Computed values

Mn6N (P-31m) (+1.6% biaxial strain in the (0001) plane, other dimensions held) was studied in WC, where its D(E) averaged from about 0.2 eV below to about 0.2 eV above EF equals 1.121 states/eV per atom.
Within DFT (r2SCAN), YCu3Ge (P4mm) (on the lattice of YPt3Ge) is found to have a D(E) averaged from about 0.2 eV below to about 0.2 eV above EF of 0.565 states/eV per atom, an intraband plasma frequency ωp (isotropic average) of 4.683 eV, an unscreened plasma energy in the basal plane of 4.593 eV, a c-axis Drude plasma frequency of 4.857 eV, an orientationally averaged ρλ figure of merit of 12.23 10⁻¹⁶ Ω m² and a ρ0λ within the basal plane of 12.56 10⁻¹⁶ Ω m².
Within hybrid DFT (HSE06), TbCo2B2 (I4/mmm) (remark: not the ground state) is found to have a D(E) averaged from about 0.2 eV below to about 0.2 eV above EF of 0.211 states/eV per atom, a spin polarisation near the Fermi level of 11.93 % and a maximum atom-resolved spin moment of 6.058 μB.
Lu3As2S (P-3m1) was studied in revTPSS (remark: doubtful: the cell may not be fully relaxed), where its D(E) averaged from about 0.2 eV below to about 0.2 eV above EF equals 0.214 states/eV per atom.
Sc2GaP (Cmcm) was studied in r2SCAN+SOC, where its D(E) averaged from about 0.2 eV below to about 0.2 eV above EF equals 0.485 states/eV per atom.
AgPdZn2 (P4/mmm) was studied in WC, where its D(E) averaged from about 0.2 eV below to about 0.2 eV above EF equals 0.333 states/eV per atom.
Within r2SCAN+SOC, CaYPtGa (Amm2) is found to have a D(E) averaged from about 0.2 eV below to about 0.2 eV above EF of 0.684 states/eV per atom and an avg. Fermi velocity vF of 3.388 10⁵ m/s.
Pt2SSe3 (Cm) (at 2 GPa) was studied in rVV10, where its D(E) averaged from about 0.2 eV below to about 0.2 eV above EF equals 0.218 states/eV per atom.
WInO4 (Cmmm) (+3% biaxial strain in the (001) plane) was studied in DFT (LDA), where its D(E) averaged from about 0.2 eV below to about 0.2 eV above EF equals 0.234 states/eV per atom, its energy relative to the unstrained structure equals 20.42 meV atom⁻¹ and its half-trace of the in-plane stress tensor (compression negative) equals 9.417 GPa.
Within hybrid DFT (HSE06), TaRu2Sb (P4/mmm) (on the lattice of HfRu2Sb) is found to have a D(E) averaged from about 0.2 eV below to about 0.2 eV above EF of 0.637 states/eV per atom and an avg. Fermi velocity vF of 4.450 10⁵ m/s.
Within MS2, PbGeSi3 (R3m) is found to have a D(E) averaged from about 0.2 eV below to about 0.2 eV above EF of 0.118 states/eV per atom.
LaY2Cd (Pmm2) (on the lattice of LaY2In) was studied in DFT (r2SCAN), where its D(E) averaged from about 0.2 eV below to about 0.2 eV above EF equals 1.312 states/eV per atom, its avg. Fermi velocity vF equals 2.195 10⁵ m/s, its intraband plasma frequency ωp (isotropic average) equals 2.745 eV and its orientationally averaged ρλ figure of merit equals 17.23 10⁻¹⁶ Ω m².
CaPdAuZn (R3m) (on the lattice of CaPdCuZn) was studied in r2SCAN+SOC, where its D(E) averaged from about 0.2 eV below to about 0.2 eV above EF equals 0.344 states/eV per atom and its avg. Fermi velocity vF equals 7.635 10⁵ m/s.
Within hybrid DFT (HSE06), CaZn3Al (I4mm) (on the lattice of SrZn3Al) is found to have a D(E) averaged from about 0.2 eV below to about 0.2 eV above EF of 0.364 states/eV per atom.
Au3Ag (Cmmm) was studied in optB88-vdW, where its D(E) averaged from about 0.2 eV below to about 0.2 eV above EF equals 0.298 states/eV per atom and its avg. Fermi velocity vF equals 11.97 10⁵ m/s.
TaMoAs2 (Imm2) was studied in DFT (r2SCAN), where its D(E) averaged from about 0.2 eV below to about 0.2 eV above EF equals 0.333 states/eV per atom, its avg. Fermi velocity vF equals 4.925 10⁵ m/s, its Hill shear modulus equals 105.8 GPa, its polycrystalline Young's modulus (Hill) equals 268.2 GPa, its VRH Poisson's ratio equals 0.267 and its longitudinal wave velocity of the polycrystalline aggregate equals 5.620 km/s.